First-principles data

[LDA] URhAl (P-62m), Ag at the Rh position (next to 6 Al and 3 U), 1 out of 9 (remark: doubtful: it includes the strain energy of another functional's geometry): substitution energy = 2.19 eV
[r2SCAN+SOC] ScRuSi (P-62m), Sn at the Si position (9-fold site), 1 out of 9 (remark: doubtful: it includes the strain energy of another functional's geometry): substitution energy = 1.20 eV
[PET-OMat-S+D3(BJ) (machine-learned potential)] ordered HfS0.5Se1.5 (P2/m), As at the S position, 1 out of 4: substitution energy = 2.62 eV
[PET-OMat-S (machine-learned potential)] Ga4Al4As5Sb3 (P3m1), Zn substituting for Ga (site 2 of 4), 1 in 12: substitution energy = 0.36 eV
[LDA] Ta2NbSi3C6 (P3m1), Ge substituting for C (site 6 of 6), 1 in 24 (remark: doubtful: it includes the strain energy of another functional's geometry): substitution energy = 2.79 eV
[optPBE-vdW] ZrSn3Se8 (P2/m), Al substituting for Sn (site 1 of 2), 1 in 9 (remark: doubtful: it includes the strain energy of another functional's geometry): substitution energy = -0.65 eV
[PBEsol] C15 TaV2, Cd at the Ta position, 1 out of 8: substitution energy = 1.49 eV
[HSE06] YNiSn (P31m), Al at the Sn position, 1 out of 9: substitution energy = 0.37 eV
[r2SCAN] Ga5Al2As7 (Imm2), Si at the Ga position (site 3 of 3), 1 out of 10 (remark: doubtful): substitution energy = 1.73 eV
[WC] Sr2Pd5Au5 (Pmmm), Ba at the Sr position (next to 6 Au and 12 Pd), 1 out of 4 (remark: doubtful: it includes the strain energy of another functional's geometry): substitution energy = 0.04 eV
[PBEsol] Ca2AgGa3Al4 (C222), Ge at the Ga position (4-fold site), 1 out of 9 (remark: doubtful: it relaxed to a cell whose proportions differ from the given one's by over 8%): substitution energy = 0.15 eV
[MACE-MPA-0 (machine-learned potential)] Sc3ZrN4 (Cmmm), C substituting for N (next to 4 Sc and 2 Zr), 1 in 16: substitution energy = 2.70 eV
[PET-OMat-S (machine-learned potential)] FeNi5P (P4/mmm), Co at the Fe position, 1 out of 4: substitution energy = 0.50 eV
[r2SCAN] BaPdZnSb2 (Cmme), P at the Sb position (4-fold site), 1 out of 12: substitution energy = 0.31 eV
[PBEsol] Pd2Si (dipalladium silicide) (P31m), Ga at the Pd position (11-fold site), 1 out of 18: substitution energy = 1.15 eV
[r2SCAN+SOC] Sc5BiTe4 (C2/m), S at the Te position (site 1 of 2), 1 out of 12 (remark: doubtful: it includes the strain energy of another functional's geometry): substitution energy = -1.97 eV
[SCAN+rVV10] triclinic CaSi2O5, Sb at the Si position (site 5 of 5), 1 out of 8 (remark: doubtful: it includes the strain energy of another functional's geometry): substitution energy = 7.43 eV
[LDA] chalcopyrite zinc tin diarsenide, Si at the Zn position, 1 out of 10 (remark: doubtful: it includes the strain energy of another functional's geometry): substitution energy = 1.54 eV
[vdW-DF2] Ca3Pt4Zn7 (P-1), Mg at the Zn position (next to 3 Pt and 5 Zn), 1 out of 14 (remark: doubtful: it includes the strain energy of another functional's geometry): substitution energy = -0.52 eV
[r2SCAN+D3(BJ)] In5As3S3 (Pm), Cd substituting for In (next to 4 As), 1 in 15 (remark: doubtful: it includes the strain energy of another functional's geometry): substitution energy = 1.12 eV
[HSE06] Sc3BPb (R-3m), Al at the Pb position, 1 out of 7 (remark: doubtful: it includes the strain energy of another functional's geometry): substitution energy = 1.10 eV
[optB86b-vdW] ZrTe3 (P21/m), Ti substituting for Zr, 1 in 8 (remark: doubtful: it includes the strain energy of another functional's geometry): substitution energy = 0.91 eV
[PBEsol] Ga8Ge (C2/m), Sn at the Ga position (next to 8 Ga and 1 Ge), 1 out of 24 (remark: doubtful): substitution energy = 0.19 eV
[HSE06] Gd2ZnO4 (C2/m), Al at the Zn position, 1 out of 4 (remark: doubtful: the cell isn't fully relaxed): substitution energy = -2.41 eV
[TM] Hf4Zr2CN5 (C2/m), O at the N position (site 2 of 3), 1 out of 15 (remark: doubtful: it includes the strain energy of another functional's geometry): substitution energy = -1.39 eV
[PBEsol] ordered LaIn1.5Al0.5 (Fmmm), Zr at the La position (14-fold site), 1 out of 12: substitution energy = 1.30 eV
[PET-OMAD-S (machine-learned potential)] TaRhNiZn (I-4m2), Nb at the Ta position, 1 out of 8: substitution energy = 0.16 eV
[MS1] Hf2SnSSe5 (Cm), Bi substituting for Se (site 3 of 3), 1 in 30 (remark: doubtful: it includes the strain energy of another functional's geometry): substitution energy = 1.48 eV
[rVV10] SbAsS3 (Pnma), Se at the S position (2-fold site), 1 out of 24: substitution energy = 0.27 eV
[PET-MAD-S 1.6 (machine-learned potential)] In2Ga2AlAs5 (I-4m2), Mg substituting for In, 1 in 6: substitution energy = -0.14 eV
[HSE06] famatinite-type Cu3SbSe4, Pt at the Sb position, 1 out of 4: substitution energy = 1.34 eV
[r2SCAN+D4] Cd6Se5Te (Pm), Ga at the Cd position (site 5 of 6), 1 out of 12 (remark: doubtful: it includes the strain energy of another functional's geometry): substitution energy = 1.07 eV